DFT results

SiH2(NMe2)2 adsorbed on bare α-Al2O3(0001), coverage 0.73 per nm², intact
functional: ωB97M-V//r2SCAN+rVV10
remark: not checked against measurements; partly dissociated, with a bond stretched by over 18%; a bond of the surface opens
adsorption energy E_ads (negative = exothermic): -3.28 eV

AlMe2Cl adsorbed on α-cristobalite SiO2(101) with 2.4 OSiMe3 and 2.4 OH per nm², coverage 0.61 per nm², intact
functional: CCSD(T)-corrected RPA+rSE//r2SCAN+rVV10
remark: not checked against measurements; distant slab atoms move, so it may depend on the cell's size; one of several forms of this termination; counts from the monomer, though the vapour can be largely dimers
adsorption energy E_ads (negative = exothermic): -1.14 eV

SiMe3Cl adsorbed on hydroxylated monoclinic ZrO2(-111), with 4.5 bridging OH per nm², not dissociated, surface concentration 0.75E14 cm-2
functional: RPA+rSE@PBEsol//r2SCAN+rVV10
remark: not checked against measurements; at best metastable, as a reacted form is lower in r2SCAN+rVV10
adsorption energy E_ads (negative = exothermic): -0.68 eV

AlMe3 adsorbed on β-Si3N4(0001) with 6.0 F and 6.0 NH per nm², not dissociated, surface concentration 0.67E14 cm-2
functional: RPA@PBEsol//r2SCAN+rVV10
remark: not checked against measurements; counts from the monomer, though the vapour can be largely dimers; at best metastable, as a reacted form is lower in r2SCAN+rVV10
adsorption energy E_ads (negative = exothermic): -0.53 eV

HN(CH₃)₂ adspecies on the Si termination of C54 TiSi₂(111)
functional: rev-vdW-DF2
remark: this method missed its lab check
E_ads (negative if bound): -0.97 eV
formation energy E_f with respect to gaseous CH₄, NH₃ and H₂: 0.92 eV

CO on O-precovered Ru(0001) (13.8 O/nm²), supercell area of 1.02 nm²
functional: RPBE//rev-vdW-DF2
remark: the same calculation in rev-vdW-DF2 missed its lab check on clean surfaces
E_ads (negative if bound): -0.07 eV
adsorption energy difference from the bare surface (positive if weaker): 1.58 eV

MoO₂Br adsorbed on the O-precovered (12.1 nm⁻²), Si-terminated (112) surface of tetragonal MoSi₂, supercell area of 1.24 nm²
functional: RPBE//rev-vdW-DF2
remark: the same calculation in rev-vdW-DF2 missed its lab check on clean surfaces; the surface itself rearranges; the layer has a lower arrangement that the search missed; may include a further rebuilding of the surface
E_ads (negative if bound): -1.27 eV
adsorption energy difference from the bare surface (positive if weaker): 2.34 eV

GaMe3 adsorbed on bare rutile SnO2(110), not dissociated, surface concentration 0.78E14 cm-2
functional: r2SCAN+rVV10
remark: not checked against measurements; depends on the slab's thickness; at best metastable, as a reacted form is lower in r2SCAN+rVV10
adsorption energy E_ads (negative = exothermic): -1.25 eV

MoF₃/Mo(111)
functional: RPBE//rev-vdW-DF2
remark: the same calculation in rev-vdW-DF2 missed its lab check
E_ads (negative if bound): -4.93 eV
reaction energy of formation from solid molybdenum, gaseous HF and gaseous H₂: -3.98 eV

HCOOH on C-precovered Rh(111) (4.0 C/nm²), supercell area of 1.01 nm²
functional: RPBE//rev-vdW-DF2
remark: the same calculation in rev-vdW-DF2 missed its lab check on clean surfaces
E_ads (negative if bound): -0.08 eV

MoCl5 adsorbed on Mo/N-terminated β-Mo2N(001)
functional: RPBE//rev-vdW-DF2
remark: the same calculation in rev-vdW-DF2 missed its lab check
E_ads (negative if bound): -4.72 eV
reaction energy of formation from solid molybdenum, gaseous HCl and gaseous H₂: -5.21 eV

BH₃/W(110)
functional: r2SCAN+rVV10//rev-vdW-DF2
remark: the same calculation in rev-vdW-DF2 missed its lab check
E_ads (negative if bound): -3.47 eV

Al(MeCp)I2 adsorbed on Al/Sc-terminated Al3Sc(111)
functional: optB88-vdW//rev-vdW-DF2
remark: the same calculation in rev-vdW-DF2 missed its lab check
E_ads (negative if bound): -2.58 eV
formation energy relative to Al(s), CH₄(g), HI(g) and H₂(g): 1.55 eV

TiI₄ on the 2×1 reconstructed Si(100) surface terminated by one Cl per dimer atom, not dissociated, surface concentration 0.85E14 cm-2
functional: rev-vdW-DF2//r2SCAN+rVV10
remark: not checked against measurements; at best metastable, as a reacted form is lower in r2SCAN+rVV10
adsorption energy E_ads (negative = exothermic): -0.38 eV

Ir(CH2CHCH2)(CO)3 adsorbed on Al/Ir-terminated IrAl(110)
functional: rev-vdW-DF2
remark: this method missed its lab check; some starts fell apart, so it may be short-lived
E_ads (negative if bound): -3.61 eV
formation energy relative to Ir(s), CH₄(g), H₂O(g) and H₂(g): 6.10 eV

SbEt3 adsorbed on bare Cu(111), not dissociated, surface concentration 0.67E14 cm-2
functional: r2SCAN+rVV10
remark: this method missed its lab check
adsorption energy E_ads (negative = exothermic): -1.94 eV